First-principles data

* bare Cu(111), bis(ethylcyclopentadienyl)ruthenium adsorbed on a full inhibitor layer of butanethiol (bound by BuSH → C4H9S* + ½ H2; 6.1 per nm²), less one molecule per cell,, 1.48 nm² cell, gas at 10 Pa: transition-state theory on r2SCAN+rVV10 (remark: not checked against measurements; with estimated vibrations) log10 θ_mol,eq (fractional, non-reactive) at 250 °C -7.8
* an antiparallel bilayer of H-MoTe2 midway between AbA BaB and AbA CbC stacking, sites lettered from the bottom, anions in capitals: rev-vdW-DF2 in Quantum ESPRESSO on VASP's geometries (remark: not checked against measurements; sensitive to the choice of valence shells) total energy relative to the AbA BaB configuration 34.50 meV per unit cell
* amorphous In-Ga-Zn-O (In:Ga:Zn = 3:1:2), O atom (bonded to 2 In, 1 Ga and 1 Zn; 2.79 Å from the defect) at interstitial H (charge -1; as a hydroxyl; nearest metals Zn at 2.3 Å, Ga at 2.4 Å, Zn at 2.7 Å, In at 2.8 Å and Ga at 2.8 Å): r2SCAN meta-GGA (remark: not checked against measurements; a learned potential made the glass; it may ionize in a larger cell; metals trap two of the electrons, and in HSE06 such forms are almost never as stable as charge +1; includes a lasting rearrangement of the glass; without the cell's charged background, about 0.2 eV higher per unit of positive charge; with the core hole its sign may differ) O 1s BE shift (initial state only) vs. mean O BE of the defect-free film 0.65 eV, initial-state O 1s core-level binding energy shift relative to the same atom in the defect-free structure 0.09 eV
* underdense amorphous InGaZnO4 of density 5.53 g/cm³, O atom (bonded to 2 In and 1 Ga at 1.88 to 2.09 Å), quenched, defect-free, sample ID 6: r2SCAN with semicore states (remark: such values missed their lab check; a learned potential made the glass) nuclear quadrupole coupling constant C_Q of ¹⁷O 5.12 MHz
* clean (110) surface of tungsten, Cl atom (in ClMoO2; bonded to Mo) of the adsorbed product of the step MoO2Cl2 → MoO2Cl* + Cl*, θ = 0.88 nm⁻²: PBEsol ΔSCF on r2SCAN+rVV10 geometries (remark: not checked against measurements; the product may have lower forms) Cl 2p3/2 binding energy shift relative to Cl bonded to Mo in gas-phase MoO2Cl2 (work function of the adsorbate-free surface added) -3.61 eV
* wurtzite ZnO doped with 8.33% Mg on the cation sites, zero stress, one Zn44Mg4O48 special quasirandom structure (SQS): r2SCAN meta-GGA (remark: not checked against measurements) open-circuit longitudinal sound velocity along the c axis 6.56 km/s
* amorphous In-Zn oxide (In:Zn = 1:5), Zn atom (bonded to 4 O; 2.75 Å from the defect) at interstitial H (charge -1; as H on metal; nearest metals Zn at 1.6 Å, Zn at 1.7 Å, Zn at 2.7 Å, Zn at 2.8 Å and In at 2.8 Å): r2SCAN meta-GGA (remark: such values missed their lab check; a learned potential made the glass; usually not the lowest form at this charge) ⁶⁷Zn quadrupole coupling C_Q (eQV_zz/h) 21.0 MHz, quadrupolar asymmetry 0.76
* titanium disilicide [No. 70], interstitial C (C_i) diffusion, in the [001] direction, where diffusion is slowest, indexed with a, b, c in order of increasing length: r2SCAN + harmonic transition-state theory (remark: not checked against measurements; the barrier for three-dimensional diffusion is at rougher settings) log10 of the diffusion coefficient in m²/s at 100 °C -20.8, log10 of the diffusion coefficient in m²/s at 400 °C -14.4, log10 of the diffusion coefficient in m²/s at 800 °C -11.5, Arrhenius activation energy Ea of diffusion at 400 °C 1.06 eV, log10 of the diffusion pre-exponential factor D0 (m²/s) at 400 °C -6.5
* a single Mo adatom on two layers of pseudomorphic Re on Ru(0001): r2SCAN+rVV10 (remark: not checked against measurements; the added element's arrangement is assumed) hopping diffusion barrier E_hop along the lowest-barrier direction 0.355 eV
* amorphous In-Ga-Zn-O (In:Ga:Zn = 3:1:1), Zn atom (neighbours O at 1.93, 1.96, 2.00 and 2.09 Å; nearest metal In at 2.90 Å; 2.22 Å from the defect) at an O vacancy (charge +2; the missing O was bonded to 2 In and 2 Zn; nearest metals Zn at 2.2 Å, Zn at 2.7 Å, In at 2.9 Å, Ga at 3.1 Å and Ga at 3.1 Å): LAK ΔSCF on r2SCAN geometries (remark: not checked against measurements; a learned potential made the glass; without the cell's charged background, about 0.2 eV higher per unit of positive charge) EB(Zn 2p) − ⟨EB(Zn 2p, defect-free film)⟩ 0.53 eV
* atomic O adsorbed on fluorinated rutile TiO2(110), with 5.2 terminal F and 5.2 bridging F per nm², θ = 0.87 nm⁻²: r2SCAN+rVV10 (remark: the surface is metastable, as it has a lower form) net atoms-in-molecules (Bader) charge on the adsorbate -0.50 e, ΔE_vac on adsorption -0.01 eV, size of the Hirshfeld-partitioned spin moment on the adsorbed species 0.00 μ_B
* a-Si3N4 surface bearing 4.3 NH2 groups and 4.3 NH groups per nm², tetrakis(dimethylamido)hafnium adsorbed on a full inhibitor layer of trichloro(propyl)silane (bound by Si(nPr)Cl3 + H* → SiC3H7Cl2* + HCl; 2.6 per nm²), 1.16 nm² surface unit cell: transition-state theory on optB88-vdW//r2SCAN+rVV10 (remark: not checked against measurements; one patch of a glass that a learned potential made; the slab has a lower form; with estimated vibrations) Arrhenius activation energy of molecular desorption at 250 °C 0.97 eV, common logarithm of k_des in s⁻¹ for the molecularly adsorbed species leaving intact at 150 °C 7.5, common logarithm of k_des in s⁻¹ for the molecularly adsorbed species leaving intact at 250 °C 9.7, common logarithm of k_des in s⁻¹ for the molecularly adsorbed species leaving intact at 350 °C 11.2